Calculated properties

scalar-relativistic CCSD(T) gives the Ta + Hg system (two neutral atoms in free space) (lowest electronic state found, relative to the separate atoms) (remark: not checked against measurements; lacks spin-orbit coupling, which matters here; less sure, as one determinant describes the pair poorly) a pair potential V(r) at r = 2 Å of 5.186 eV.
HSE06 hybrid DFT gives a Ge–Au defect pair (Ge_{Si}–Au_{Si}) in diamond cubic Si in Fd3̄m (net spin 2 μB at charge +1 and 3 μB at charge 0) (remark: the spin is unsure) a (+/0) charge transition level above the VBM of 0.25 eV and a (+/0) charge transition level below the CBM of 0.89 eV.
r²SCAN ΔSCF on r²SCAN+rVV10 geometries predicts that an Al atom (in CH3AlCl; bonded to C and Cl, and to 2 N and Ga of the surface) of reacted AlMe2Cl (split into CH3AlCl (on Ga and N) and CH3 (on Ga)) on clean GaN(101̄0) (coverage 1.01 per nm²) (remark: its lab check passed, but had no case like this; its calibration, in a metal, may not carry over; other products may be lower) has a binding energy E_b of the aluminum 2p3/2 level with respect to the vacuum level of the surface without adsorbates (calibrated to one measured line) of 78.90 eV.
HSE06 ΔSCF on r²SCAN+rVV10 geometries predicts that a Br atom (in AlBr2; bonded to Al; accepting an H bond from O; one of 2 alike) of the adsorbed product of the step O-H* + AlBr3 → O-AlBr2* + HBr on hydroxylated alpha-phase Al₂O₃ (0001) with 15.3 × 10¹⁴ bridging OH groups per cm² (coverage 0.73 per nm²) (remark: its lab check passed, but had no case like this; the product may have lower forms) has a binding energy E_b of the bromine 3d5/2 level with respect to the vacuum level of the surface without adsorbates (calibrated to one measured line) of 72.51 eV.
HSE06 hybrid DFT gives amorphous indium gallium oxide (In:Ga = 1:2 in atomic ratio) with interstitial oxygen (remark: a learned potential made the glass; not checked against measurements; it may sooner change its charge at most sites; a lower hop is often missed) a standard deviation over sites of the lowest single-hop barrier (charge 0, the O-O bond passes to another pair of O) of 0.20 eV.
ωB97X-D3(BJ) predicts that the saddle point for the gas-phase Sn(CH₃)₄ + Zn(C₂H₅)₂ → Sn(C₂H₅)(CH₃)₃ + Zn(C₂H₅)(CH₃) ligand-exchange reaction (singlet path) has a Zn···C separation in the nascent bond of 2.10 Å and a Mayer bond order of the forming Zn-C bond of 0.70.
ωB97M-V/C-PCM//B3LYP-D4 predicts that the aqueous cleavage of the Sn-N bond of SnF3-NHSn(OH)3 (a cluster model of the oxidised surface of a nitride of Sn) by HCl (3 further explicit waters, etchant at 1 mol/L, its parts already together, a path on which the metal first binds the new group) (remark: this method missed its lab check; rough, as its top isn't a saddle; the metal has fewer neighbors than in many solids, so may react far more easily than its film; the metal may hold too few waters; ωB97M-V's barriers on metals are below measured ones; forms with a further bridge, which can be much lower, were left out) has a largest free energy barrier at 25 °C measured from the reactants or any preceding minimum of 102.7 kJ mol⁻¹ and a log10(k_Eyring/s⁻¹) per bond at 25 °C with 1 mol/L pre-associated etchant of -5.2.
HSE06 hybrid DFT gives interstitial O in amorphous In-Ga oxide (In:Ga = 3:1) (at a site where it rests at charge 0 as a peroxide ion, with O bonded to In at 2.16 Å, In at 2.25 Å, In at 2.45 Å, and O bonded to Ga at 2.01 Å, In at 2.10 Å) (remark: a learned potential made the glass; not checked against measurements, and a related check on crystals missed; the RPA puts such levels lower in energy; one site in one model) a (0/2-) charge transition level below the CBM of 0.58 eV.
B3LYP-D4/C-PCM gives the first transition state in the aqueous cleavage of the Si-O bond of Si((CH2)3NH2)(OH)2-OSiH3 (a cluster model of a low-k film or a silane's monolayer) by water (helped by H3PO4) (3 further explicit waters, etchant at 1 mol/L, associative path; at this point: Si-O forms and H transfer) a Si(central)–O(leaving) bond length of 1.769 Å, an imaginary-mode frequency ν_i (magnitude) of 152 cm⁻¹, an interatomic distance r(Si-O) for the developing bond of 1.866 Å and an angle θ between the incipient bond and the bond to the leaving group (LG) of 169 degrees.
r2SCAN meta-GGA predicts that In on P's site in zinc-blende InP in F-43m (in its lowest form at each charge) (remark: the spin is unsure) has a relaxation volume in charge state 0 of 18.8 Å³, a lower bound over defect orientations of the formation energy change per unit tensile biaxial strain in the (001) plane, defect charge 0 of -97 meV/%, a largest (most positive or least negative) strain derivative of the formation energy among defect orientations, (001) biaxial tension, q = 0 of -61 meV/%, a rate of change of the formation energy with uniaxial-stress tensile strain along [110], q = 0, lowest value over orientations of -77 meV/% and a maximum ∂E_form/∂ε over orientations, uniaxial tension along [110] with lateral relaxation, charge state 0 of -19 meV/%.
PBEsol ΔSCF on r²SCAN+rVV10 geometries predicts that an O atom (in C5H7O2; bonded to C, and to 2 Rh of the surface) of the adsorbed product of the step Cu(acac)2 → Cu(acac)* + acac* on bare Rh(111) slab (coverage 1.01 per nm²) (remark: not checked against measurements; the product may have lower forms) has an O 1s BE shift from O with 2 bonded H neighbors in H₂O vapor (WF of the adsorbate-free surface added) of -3.92 eV.
r2SCAN meta-GGA gives an O atom (neighbours Ga at 1.86 Å (which has 4 O), In at 2.11 Å (5 O), In at 2.11 Å (5 O); 2.7 Å from the defect) at an O vacancy holding two H (charge 0; as two H on metals; the missing O was bonded to 2 In, 1 Ga and 1 Zn; nearest metals In at 2.0 Å, Ga at 2.3 Å, Zn at 2.6 Å, In at 2.6 Å and Zn at 3.5 Å) in low-density amorphous InGaZnO₄ (4.75 g/cm³) (remark: such values missed their lab check; a learned potential made the glass; includes a lasting rearrangement of the glass) a ¹⁷O NMR quadrupolar coupling parameter C_Q of 5.42 MHz and an asymmetry parameter of the nuclear quadrupole interaction of 0.56.
r²SCAN+rVV10 predicts that the reaction Ge-S + H2S → Ge-SH + H-S of one molecule with one Ge-S bond in non-crystalline GeS₂ (at one 2.22 Å bond picked as typical, with the attacked Ge bonded to 4 S, and the leaving S to 2 Ge at an angle of 106° to the bond, with the molecule beside it, before it reacts) (remark: a learned potential made the glass) has an attacked-Ge Bader charge of 1.41 e, an atoms-in-molecules (AIM) net charge of the leaving sulfur of -0.68 e, a Bader charge of the sulfur from the molecule of 0.01 e and a QTAIM charge of the transferred H atom of 0.02 e.
r2SCAN meta-GGA predicts that an O atom (bonded to 5 Zn; 2.80 Å from the defect) at an O vacancy with one H 2.9 Å away (charge -1; as H on metal; the missing O was bonded to 4 Zn; the metals nearest to the vacant site are Zn at 1.5 Å, Zn at 1.6 Å, Zn at 1.8 Å, Zn at 2.3 Å and Zn at 3.2 Å) in amorphous In-Zn oxide (In:Zn = 1:2) (remark: not checked against measurements; a learned potential made the glass; it may ionize in a larger cell; metals trap two of the electrons, and in HSE06 such forms are almost never as stable as charge +1; without the cell's charged background, about 0.2 eV higher per unit of positive charge; with the core hole its sign may differ) has an initial-state contribution to the O 1s binding energy shift from the average over O atoms in the defect-free film of -0.06 eV and an O 1s BE shift (initial state only, same atom, defective minus pristine) of 0.01 eV.
optB88-vdW//rev-vdW-DF2 predicts that the dissociation of adsorbed Al(CH₂CHCH₂)(CH₃) into adsorbed Al(CH₂CHCH₂) and CH₃ on the Al-terminated NiAl(100) surface (remark: this method puts whole depositions too far uphill) has a ΔE_rxn (species adsorbed separately) of -0.38 eV.
r2SCAN meta-GGA gives Mo_Sc at the Σ11 (113)[11̄0] symmetric tilt boundary in L1_2-ordered Al₃Sc (substituting on the most open Sc site, one solute atom per 1.11 nm²) (remark: not checked against measurements) a solute binding energy relative to a substitutional site in bulk Al₃Sc, negative if bound of 0.30 eV.
harmonic transition-state theory on r²SCAN+rVV10//rev-vdW-DF2 predicts that the reaction AlH3(N(CH3)3)* → AlH3* + N(CH3)3* on Al-terminated RuAl(100) precovered with 3.1 (Cp) per nm² (1.61 nm² cell) (remark: the same calculation in rev-vdW-DF2 missed its lab check on clean surfaces' barriers; no saddle, and the path may rise further; may be too fast, as any rise to the separated fragments isn't counted) has a 200 °C forward rate constant, log10(k/s⁻¹) of 4.7, a 300 °C forward rate constant, log10(k/s⁻¹) of 6.4, a 400 °C forward rate constant, log10(k/s⁻¹) of 7.6 and a log₁₀ of the reaction probability per gas-surface collision at 300 °C, without blocking by the layer of -1.0.
rev-vdW-DF2 predicts that Ni(acac)2 adsorbed on Al-terminated Ni2Al3(10-11) (acac: acetylacetonate) has a shortest interfacial Ni–Al bond, adsorbate Ni to surface Al of 2.30 Å, a shortest Ni-Ni bond length at the adsorbate/surface interface of 2.59 Å, a shortest interfacial O–Al bond, adsorbate O to surface Al of 1.81 Å, a shortest interfacial C–Al bond, adsorbate C to surface Al of 2.07 Å, a r_max(C–C), adsorbate-internal bonds of 1.52 Å and a max. C-O bond length (adsorbate) of 1.48 Å.
r²SCAN-D4//ωB97X-D3(BJ) (ωB97X-V for some structures) gives the reactant complex (RC) for the ligand-exchange reaction WH₃(O)Cl + BH₃ → WH₄(O) + BH₂Cl in the gas phase (singlet) (remark: not checked against measurements) an enthalpy relative to the separated reactants at 298 K of -145.4 kJ mol⁻¹.
rev-vdW-DF2 gives the band of the symmetric Ru-C stretch of CH bonded to two C and Ru (one mode per cell) at the reacting site after the step Ru(EtCp)2 → C14H17Ru* + H* (Ru(EtCp)2 dissociates at a C-H bond of an ethyl's CH3) on bare iridium (111) substrate (1.0 nm² cell) (remark: such values missed their lab check in r2SCAN+rVV10; the product may have lower forms) a ν̃_harm of 348 cm⁻¹.
r²SCAN+rVV10 gives the reaction Si-O + H2 → Si-H + H-O of one molecule with one Si-O bond in non-crystalline Zn₂SiO₄ (at one 1.65 Å bond picked for a low product, with the attacked Si bonded to 4 O, and the leaving O to 1 Si and 2 Zn at angles of 91° and 111° to the bond, with the molecule beside it, before it reacts) (remark: a learned potential made the glass) an attacked-Si Bader charge of 3.22 e, an atoms-in-molecules (AIM) net charge of the leaving oxygen of -1.46 e, a Bader charge of the molecule's attacking hydrogen of -0.03 e and a QTAIM charge of the transferred H atom of 0.03 e.
r²SCAN on HSE06 geometries predicts that a Pt substitutional in cubic diamond (C) (charge +1, spin 1/2, about C3v symmetry, nucleus: C with 4 C at 1.49 to 1.56 Å, 4.35 Å from the atom with the most spin, mean of 3 alike) (remark: in a test radical the isotropic part was over 25% off the all-electron value) has a ¹³C isotropic hyperfine parameter a_iso of 9.23 MHz and a dipolar ¹³C hyperfine coupling constant T (A∥ = a_iso + 2T) of 1.75 MHz.
HSE06 ΔSCF on r²SCAN geometries predicts that In on Hf's site next to a vacancy of O in monoclinic HfO2 in P21/c (charge -3, on the O site with 3 Hf at 2.04 to 2.14 Å, atom: Hf with 6 O at 2.12 to 2.26 Å, 2.0 Å from the defect) (remark: such values missed their lab check, which had only other elements; the frozen core may make Hf's shifts 10 to 20% too large) has a Hf 4f BE shift vs. pristine crystal of -2.37 eV.
ωB97M-V/C-PCM//B3LYP-D4 predicts that the aqueous cleavage of the Si-O bond of Si(OH)3-OC2H5 (a cluster model of deposited SiO2) by HF with H3O⁺ (3 further explicit waters, etchant at 1 mol/L, its parts already together, associative path) (remark: this method missed its lab check) has a Gibbs free energy of the reactant complex relative to the separated reactants at 25 °C of 26.1 kJ mol⁻¹, a G(TS1) − ΣG(isolated reactants) at 25 °C (Si–F bond formation and 3 H transfers) of 65.2 kJ mol⁻¹, a Gibbs free energy of the intermediate (adduct) relative to the separated reactants at 25 °C of 7.0 kJ mol⁻¹, a Gibbs energy at 25 °C of the second transition state, where the silicon–oxygen bond breaks, referenced to infinitely separated reactants of 9.0 kJ mol⁻¹ and a ΔG(separated reactants → product complex) at 25 °C of -6.8 kJ mol⁻¹.